Q: What does r2SCAN+rVV10 give for monoclinic gallium telluride [No. 12]?
A: The elastic shear modulus is 15 GPa and the Young's modulus is 37 GPa.